First-principles data

According to r2SCAN, Mn$_2$SbAs [Pnma] has a largest site-resolved magnetic moment of 3.80 μB, a magnetization of 1.11 T, a modulus of the electron spin polarization P(E$_F$) of 7 % and a ferromagnetic stabilization energy relative to the lowest competing magnetic order of 54 meV per magnetic atom.